Calculated properties

crystal	symmetry	case	method	remark	result
Cu2 Ge2 Zr1	I4/mmm	-	WC	-	density of states within about 0.2 eV of the Fermi level 0.347 states/eV per atom
TaNbAgNi	P4mm	-	r2SCAN	-	density 11.40 g/cm³; mean distance to the nearest neighbour 2.669 Å; lattice constant a 3.158 Å; lattice constant c 6.430 Å; mean distance from the Ag site to its 9 nearest neighbours 2.786 Å
C4 Ge1 Si6 Sn1	Cm	-	optB88-vdW	doubtful: it includes the strain energy of another functional's geometry	energy of mixing from Si3C2Sn and Si3C2Ge in the P3m1 structure 2.698 meV/atom
At3 Ca1 K1	P63/mmc	-	PET-MAD-S 1.6 (machine-learned potential)	-	formation energy -1.6 eV/atom
As1 Ga5 N2 P2	R3m	-	optB88-vdW	-	density of states within about 0.2 eV of the Fermi level 0.058 states/eV per atom
Ba1 Cd1 Eu4	P4/mmm	-	HSE06	doubtful: it relaxed to a cell whose proportions differ from the given one's by over 8%	elastic constant C13 7.97 GPa; elastic constant C33 22.90 GPa; elastic constant C44 11.43 GPa; largest spin moment on one atom 7.380 μB; Poisson's ratio (Hill average) 0.242; longitudinal speed of sound in a polycrystal 2.196 km/s
Ca2La4CoNi3	Cm	-2% biaxial strain in the (001) plane	HSE06	-	density of states within about 0.2 eV of the Fermi level 0.661 states/eV per atom; energy relative to the unstrained cell 5.932 meV/atom; mean in-plane stress, positive in tension -1.765 GPa
Mg1 Se3 Te2 Zn4	R3m	(0001) in-plane biaxial strain of -1%	HSE06	-	calculated smallest direct gap 1.531 eV; energy relative to the unstrained cell 1.706 meV/atom; mean in-plane stress, positive in tension -1.058 GPa